Relaxed structures from a DFT study of N on P's site at the In core of the 30° Shockley partial in InP (F-43m)

They can include metastable forms and reference structures, such as a clean host or a free molecule. Learned potentials proposed many of the starting structures, and made any amorphous part.

The defect in the dipole's cell (In288NP287), relaxed in r2SCAN:
576
Lattice="22.3452 -20.4671 0.9988 21.172 20.4671 -0.9253 0 0 16.707" pbc="T T T"
P 13.007 9.796 -0.406
In 15.436 10.639 -0.275
In 29.939 10.581 -0.306
P 17.903 6.391 -0.228
P 25.194 6.375 -0.18
In 20.325 7.227 -0.194
In 27.619 7.209 -0.221
P 20.291 9.783 -0.207
P 27.529 9.762 -0.246
In 22.707 10.625 -0.203
P 15.466 13.202 -0.247
P 22.704 13.182 -0.162
In 17.892 14.046 -0.172
In 25.111 14.028 -0.198
In 25.228 3.819 -0.135
P 17.964 16.604 -0.075
P 25.134 16.584 -0.113
In 20.389 17.469 -0.054
In 15.86 0.443 0.034
In 22.945 0.415 0.023
P 13.523 -0.482 0.141
In 27.996 -2.977 0.232
In 13.549 -3.039 0.296
P 30.528 -7.223 0.392
P 32.969 -3.729 0.369
In 11.178 -6.577 0.487
In 32.947 -6.31 0.484
P 11.228 -4.06 0.497
P 8.752 -7.331 0.636
In 6.351 -3.016 0.739
In 35.402 -2.896 0.854
P 6.396 -0.45 0.874
In 4.062 0.465 0.996
P 42.959 -0.439 1.103
In 40.563 0.427 1.172
P 4.407 3.001 1.247
P 35.586 -0.354 1.286
In 6.859 3.833 1.306
P 6.92 6.39 1.422
In 35.918 3.909 1.516
P 9.978 -0.642 1.633
P 35.883 6.452 1.619
In 9.359 7.21 1.616
P 11.894 2.923 1.718
P 33.493 3.229 1.728
In 11.796 10.682 1.664
In 14.304 3.83 1.843
P 14.248 6.387 1.762
In 16.675 7.233 1.85
P 16.656 9.791 1.823
P 31.162 9.752 1.777
In 26.321 10.619 1.844
In 28.83 3.825 1.895
P 21.537 6.377 1.902
P 28.849 6.383 1.876
In 23.952 7.22 1.891
P 23.911 9.776 1.883
In 19.079 10.634 1.879
P 19.094 13.193 1.92
P 26.31 13.176 1.877
In 21.51 14.043 1.936
P 31.272 -0.424 1.978
P 19.186 2.976 1.953
P 26.433 2.969 1.958
In 21.601 3.822 1.967
In 31.295 7.186 1.952
P 21.568 16.601 2.03
In 23.98 17.465 2.001
P 24.18 -0.441 2.109
In 12.246 0.411 2.143
In 19.347 0.426 2.133
In 26.582 0.417 2.072
P 16.946 -0.429 2.185
P 19.525 -17.481 2.301
In 21.931 -16.62 2.253
P 21.993 -14.061 2.339
In 24.412 -13.211 2.343
In 21.99 -6.395 2.341
P 21.928 -3.839 2.263
In 17.101 -2.983 2.3
In 24.343 -2.992 2.27
In 33.487 0.747 2.343
In 17.134 -13.194 2.428
P 24.441 -10.651 2.373
P 17.185 -10.643 2.43
In 19.596 -9.799 2.38
In 26.863 -9.803 2.418
P 19.577 -7.243 2.36
P 26.857 -7.243 2.385
P 14.708 -3.853 2.411
P 29.237 -3.825 2.355
In 31.654 -2.925 2.394
In 14.752 -6.411 2.451
In 29.279 -6.384 2.46
In 9.965 -3.107 2.479
P 31.728 -10.68 2.561
In 12.372 -9.821 2.575
P 12.357 -7.274 2.612
P 34.163 -7.209 2.599
In 7.54 -6.449 2.715
In 36.595 -6.38 2.826
P 7.564 -3.895 2.777
In 7.826 0.426 2.805
P 36.65 -3.816 2.92
In 39.102 -3.001 3.019
P 2.975 -0.442 3.103
P 39.357 -0.452 3.24
In 0.586 0.434 3.163
In 36.966 0.391 3.352
P 8.136 2.928 3.378
P 37.085 2.972 3.571
In 10.593 3.728 3.745
P 10.585 6.313 3.727
In 34.473 7.174 3.685
In 32.377 4.265 3.803
N 32.349 6.493 3.782
In 13.003 7.219 3.833
P 13.007 9.793 3.771
In 29.939 10.653 3.83
In 27.568 7.223 3.921
P 27.536 9.783 3.918
In 15.432 10.646 3.9
P 15.454 13.211 3.926
P 15.528 2.973 3.969
P 30.091 3.045 3.962
In 17.956 3.82 4.026
In 25.22 3.82 4.036
P 17.895 6.378 3.951
P 25.162 6.376 3.979
In 20.317 7.223 3.986
P 20.291 9.781 3.969
In 22.706 10.631 3.974
P 22.718 13.191 4.013
In 17.882 14.046 4.01
In 25.129 14.047 3.979
In 30.153 0.447 4.105
P 22.817 2.968 4.062
P 17.943 16.603 4.112
P 25.193 16.609 4.062
In 20.365 17.464 4.127
P 20.58 -0.444 4.207
P 27.761 -0.419 4.197
In 15.661 0.427 4.236
In 22.975 0.415 4.187
P 23.129 -17.475 4.338
In 25.549 -16.613 4.342
In 20.713 -2.998 4.346
In 18.307 -16.629 4.397
P 25.623 -14.055 4.435
In 20.778 -13.209 4.431
P 23.21 -7.239 4.436
P 18.31 -3.857 4.38
P 25.575 -3.833 4.377
In 27.996 -2.968 4.417
P 13.222 -0.436 4.369
P 18.367 -14.066 4.476
In 28.049 -13.208 4.502
P 20.806 -10.649 4.464
P 28.09 -10.645 4.517
In 15.954 -9.853 4.528
In 23.222 -9.799 4.457
P 15.954 -7.288 4.52
In 18.358 -6.416 4.45
In 25.631 -6.392 4.462
P 32.988 -3.716 4.54
In 13.476 -2.988 4.476
P 13.545 -10.733 4.625
In 30.518 -9.79 4.629
P 30.533 -7.216 4.567
In 11.116 -6.362 4.673
In 32.952 -6.301 4.658
P 11.059 -3.77 4.69
P 8.737 -7.264 4.797
In 6.438 -3.008 4.909
In 35.447 -2.939 5.022
P 6.74 -0.446 4.999
In 4.295 0.424 5.138
In 33.575 0.74 5.125
P 42.879 -0.442 5.292
In 40.488 0.43 5.371
P 4.445 2.98 5.413
P 35.805 -0.432 5.484
In 6.883 3.816 5.464
P 6.931 6.38 5.585
In 31.3 7.186 5.633
In 35.949 3.907 5.685
P 35.889 6.452 5.699
P 33.532 3.208 5.82
In 9.363 7.21 5.785
In 11.795 10.681 5.838
P 11.842 2.888 5.926
P 14.233 6.364 5.945
P 31.161 9.748 5.858
In 14.275 3.799 6.032
In 28.816 3.839 6.018
P 28.853 6.392 5.952
In 16.663 7.222 6.026
P 16.651 9.783 5.996
In 26.319 10.614 6.009
P 19.193 2.976 6.126
P 26.424 2.973 6.127
In 21.606 3.821 6.142
P 21.537 6.376 6.079
In 23.951 7.218 6.068
P 23.909 9.774 6.058
In 19.075 10.628 6.055
P 19.096 13.187 6.091
P 26.303 13.169 6.058
In 21.512 14.043 6.107
P 31.481 -0.351 6.182
P 21.575 16.602 6.195
In 23.985 17.474 6.16
P 16.969 -0.438 6.28
P 24.152 -0.444 6.299
In 19.364 0.425 6.267
In 26.543 0.42 6.269
In 21.916 -16.616 6.43
P 21.925 -3.84 6.448
P 19.506 -17.479 6.476
P 21.987 -14.058 6.513
In 17.138 -13.189 6.548
In 24.404 -13.2 6.52
P 24.442 -10.641 6.548
P 19.575 -7.242 6.543
In 21.988 -6.396 6.52
P 14.71 -3.863 6.534
P 29.266 -3.801 6.527
In 17.101 -2.991 6.454
In 24.339 -2.994 6.45
P 17.185 -10.639 6.612
In 19.596 -9.798 6.555
In 26.866 -9.794 6.596
P 26.868 -7.231 6.56
In 14.758 -6.419 6.604
In 29.292 -6.367 6.634
In 31.687 -2.882 6.566
In 12.104 0.403 6.564
P 31.729 -10.682 6.734
In 12.372 -9.825 6.696
P 12.36 -7.28 6.699
P 34.161 -7.21 6.774
In 7.533 -6.463 6.908
In 9.928 -3.106 6.919
In 36.594 -6.389 7.014
P 7.531 -3.915 7.001
P 36.643 -3.829 7.122
In 39.085 -2.99 7.208
P 3.005 -0.429 7.192
In 7.682 0.443 7.234
In 0.608 0.435 7.279
P 39.305 -0.438 7.462
In 36.912 0.456 7.603
P 8.09 2.963 7.582
P 9.933 -0.632 7.744
P 37.09 3.01 7.763
In 34.756 7.272 7.845
In 10.561 3.747 7.942
P 10.576 6.326 7.907
P 32.345 6.466 7.872
P 13.007 9.795 7.947
In 32.365 3.918 7.956
In 12.999 7.222 8.011
In 29.941 10.576 7.97
P 15.557 2.977 8.142
P 29.999 3.007 8.121
P 17.902 6.392 8.126
P 25.19 6.376 8.142
In 27.614 7.209 8.059
P 20.29 9.783 8.147
P 27.53 9.762 8.083
In 15.436 10.638 8.078
P 15.466 13.2 8.102
In 30.176 0.462 8.21
P 22.819 2.97 8.242
In 17.971 3.839 8.197
In 25.227 3.821 8.215
In 20.324 7.228 8.162
In 22.706 10.626 8.151
P 22.703 13.183 8.192
In 17.892 14.045 8.183
In 25.11 14.029 8.156
P 25.133 16.585 8.242
P 27.785 -0.432 8.342
P 17.965 16.602 8.278
In 20.389 17.47 8.3
P 20.538 -0.431 8.392
In 15.86 0.443 8.386
In 22.944 0.416 8.374
P 23.134 -17.475 8.502
In 25.557 -16.616 8.5
In 20.703 -2.984 8.523
P 13.523 -0.483 8.493
In 18.319 -16.615 8.58
P 18.348 -14.054 8.631
P 25.625 -14.058 8.6
In 20.766 -13.208 8.601
P 20.807 -10.649 8.638
In 23.223 -9.801 8.634
P 23.212 -7.243 8.611
In 18.362 -6.39 8.629
In 25.631 -6.395 8.636
P 18.296 -3.832 8.559
P 25.577 -3.838 8.551
In 13.549 -3.04 8.647
In 27.998 -2.977 8.586
In 28.055 -13.222 8.668
P 28.089 -10.656 8.69
In 15.976 -9.795 8.709
P 15.954 -7.238 8.702
P 30.528 -7.224 8.743
P 32.976 -3.733 8.719
P 13.571 -10.633 8.797
In 30.515 -9.798 8.803
In 11.178 -6.577 8.839
In 32.948 -6.314 8.835
P 11.228 -4.06 8.848
P 8.752 -7.335 8.956
In 6.35 -3.016 9.096
In 35.416 -2.921 9.204
P 6.395 -0.45 9.23
In 4.061 0.464 9.351
P 42.96 -0.439 9.456
In 40.564 0.427 9.522
P 35.619 -0.39 9.637
P 4.405 3.001 9.601
In 6.857 3.831 9.661
P 6.917 6.389 9.776
In 35.921 3.888 9.876
P 35.96 6.438 9.918
P 9.978 -0.643 9.988
P 33.517 3.129 10.041
In 9.357 7.208 9.97
In 31.159 7.278 10.012
In 11.794 10.678 10.017
P 11.894 2.922 10.072
P 14.25 6.387 10.117
P 31.142 9.822 10.075
In 14.305 3.83 10.197
In 28.831 3.82 10.236
P 28.778 6.38 10.171
In 16.677 7.233 10.206
In 23.969 7.218 10.235
P 16.657 9.792 10.178
P 23.919 9.775 10.232
In 19.081 10.634 10.236
In 26.33 10.613 10.184
P 26.316 13.17 10.225
P 31.261 -0.453 10.329
P 19.189 2.98 10.305
P 26.43 2.968 10.308
In 21.604 3.824 10.32
P 21.549 6.379 10.252
P 19.094 13.192 10.275
In 21.511 14.042 10.292
In 26.576 0.414 10.423
P 21.568 16.601 10.386
In 23.98 17.463 10.358
P 16.948 -0.424 10.537
P 24.175 -0.442 10.461
In 12.246 0.41 10.496
In 19.349 0.43 10.485
In 21.929 -16.619 10.604
P 21.928 -3.837 10.615
In 24.342 -2.993 10.622
P 19.521 -17.479 10.65
P 21.984 -14.06 10.682
In 24.405 -13.213 10.692
P 24.438 -10.654 10.724
In 19.605 -9.794 10.73
P 19.582 -7.238 10.712
P 26.853 -7.249 10.737
In 21.994 -6.393 10.692
P 29.231 -3.839 10.708
In 17.104 -2.978 10.652
In 31.651 -2.949 10.745
In 33.504 0.662 10.686
In 17.19 -13.193 10.751
P 17.198 -10.638 10.781
In 26.86 -9.809 10.769
In 14.754 -6.403 10.803
In 29.276 -6.395 10.812
P 14.71 -3.846 10.763
In 9.966 -3.11 10.831
P 31.726 -10.683 10.914
In 12.383 -9.822 10.918
P 12.361 -7.271 10.964
P 34.162 -7.214 10.952
In 7.55 -6.468 11.057
P 7.568 -3.91 11.125
In 36.597 -6.394 11.181
In 7.827 0.423 11.161
P 36.657 -3.835 11.275
In 39.105 -3.005 11.373
P 2.973 -0.443 11.458
In 0.584 0.435 11.518
P 39.369 -0.456 11.594
In 36.978 0.376 11.707
P 8.135 2.926 11.733
P 37.094 2.96 11.928
In 34.764 7.268 12.024
In 10.593 3.726 12.099
P 10.585 6.311 12.081
P 32.334 6.518 12.145
P 13.006 9.792 12.126
In 32.377 3.989 12.159
In 13.003 7.218 12.187
In 29.938 10.642 12.182
P 15.531 2.975 12.323
P 30.035 2.964 12.314
P 17.905 6.381 12.305
P 25.17 6.376 12.331
In 20.332 7.223 12.34
In 27.577 7.229 12.269
P 20.299 9.781 12.323
P 27.536 9.784 12.27
In 15.432 10.643 12.256
In 22.717 10.626 12.328
P 15.454 13.207 12.285
In 25.137 14.039 12.332
P 22.82 2.971 12.416
In 17.96 3.823 12.38
In 25.224 3.819 12.389
P 22.725 13.187 12.367
In 17.881 14.044 12.365
P 25.197 16.603 12.415
P 27.73 -0.454 12.549
In 22.977 0.419 12.54
In 30.12 0.385 12.457
P 17.942 16.602 12.47
In 20.364 17.464 12.482
P 20.583 -0.436 12.56
In 15.664 0.429 12.589
P 23.124 -17.473 12.692
In 25.546 -16.615 12.697
P 18.319 -3.839 12.734
P 25.562 -3.848 12.73
In 20.721 -2.988 12.699
P 13.224 -0.434 12.723
In 18.312 -16.627 12.752
P 18.378 -14.064 12.829
P 25.615 -14.056 12.789
In 20.786 -13.21 12.785
P 20.807 -10.65 12.817
In 23.222 -9.802 12.811
P 23.205 -7.245 12.789
In 18.378 -6.394 12.804
In 25.625 -6.404 12.815
In 13.477 -2.985 12.83
In 27.982 -2.996 12.77
In 28.043 -13.211 12.855
P 28.086 -10.648 12.87
In 16.001 -9.799 12.882
P 15.976 -7.247 12.874
P 30.531 -7.222 12.92
P 32.988 -3.726 12.895
P 13.603 -10.656 12.977
In 30.515 -9.795 12.982
In 11.12 -6.364 13.026
In 32.951 -6.31 13.012
P 11.061 -3.771 13.043
P 8.742 -7.272 13.149
In 6.445 -3.022 13.261
In 35.455 -2.965 13.376
P 6.742 -0.456 13.352
In 4.297 0.42 13.492
In 33.591 0.656 13.485
P 42.879 -0.442 13.648
In 40.488 0.431 13.73
P 35.837 -0.466 13.841
P 4.445 2.977 13.766
In 6.882 3.816 13.818
P 6.929 6.379 13.937
In 35.948 3.898 14.033
P 35.968 6.446 14.1
In 9.361 7.209 14.138
P 33.561 3.108 14.218
In 11.794 10.681 14.193
P 11.843 2.888 14.279
P 14.236 6.365 14.298
In 31.153 7.29 14.294
P 31.139 9.831 14.27
In 14.276 3.799 14.386
In 28.819 3.824 14.384
P 21.554 6.378 14.437
P 28.772 6.383 14.358
In 16.666 7.221 14.378
In 23.974 7.216 14.432
P 16.653 9.783 14.35
P 23.918 9.771 14.416
In 19.078 10.627 14.407
In 26.329 10.607 14.374
P 19.098 13.187 14.445
P 26.309 13.162 14.415
P 31.467 -0.38 14.532
P 19.197 2.979 14.48
P 26.421 2.967 14.483
In 21.611 3.823 14.497
In 21.514 14.041 14.459
P 21.576 16.601 14.548
In 23.988 17.472 14.511
P 16.971 -0.434 14.635
In 19.366 0.428 14.622
In 26.538 0.414 14.623
P 24.148 -0.447 14.654
P 19.505 -17.477 14.834
In 21.915 -16.615 14.786
P 21.924 -3.84 14.803
In 17.104 -2.986 14.809
In 24.337 -2.996 14.805
P 21.981 -14.057 14.876
In 17.197 -13.189 14.934
In 24.4 -13.202 14.877
P 24.439 -10.644 14.904
In 19.607 -9.793 14.912
P 19.58 -7.237 14.897
P 26.863 -7.238 14.915
In 21.992 -6.395 14.875
P 14.712 -3.856 14.889
P 29.257 -3.816 14.881
In 31.678 -2.903 14.92
In 12.104 0.403 14.918
P 17.2 -10.635 14.968
In 26.863 -9.799 14.951
In 14.76 -6.411 14.96
In 29.288 -6.378 14.988
P 31.727 -10.683 15.089
In 12.383 -9.827 15.061
P 12.363 -7.278 15.054
P 34.159 -7.211 15.131
In 7.544 -6.482 15.271
In 9.929 -3.109 15.273
In 36.592 -6.391 15.374
P 7.536 -3.929 15.357
P 36.639 -3.831 15.49
P 3.006 -0.432 15.545
In 39.081 -2.989 15.564
In 0.609 0.435 15.634
In 7.683 0.441 15.585
P 39.303 -0.437 15.82
P 8.091 2.962 15.934
In 36.911 0.461 15.966
P 9.934 -0.634 16.097
P 37.09 3.016 16.12
In 34.756 7.272 16.205
In 10.561 3.747 16.295
In 32.365 3.921 16.303
P 10.576 6.327 16.26
P 32.348 6.469 16.396
In 12.999 7.223 16.363
P 15.558 2.978 16.496
P 30.001 3.005 16.483
In 30.176 0.459 16.561
P 22.82 2.97 16.598
In 17.972 3.839 16.55
P 20.538 -0.431 16.747
P 27.785 -0.434 16.695
P 23.136 -17.476 16.857
In 18.32 -16.613 16.941
In 25.559 -16.617 16.854
P 18.296 -3.832 16.914
P 25.576 -3.838 16.906
In 20.703 -2.984 16.878
P 18.353 -14.053 17.032
P 25.625 -14.059 16.955
In 20.77 -13.208 16.975
In 28.055 -13.222 17.022
P 28.089 -10.655 17.045
P 20.808 -10.649 16.998
In 23.223 -9.801 16.992
P 23.212 -7.243 16.967
In 18.362 -6.39 16.983
In 25.631 -6.395 16.991
In 15.977 -9.796 17.059
P 15.955 -7.238 17.055
P 13.571 -10.633 17.16
In 30.515 -9.797 17.158
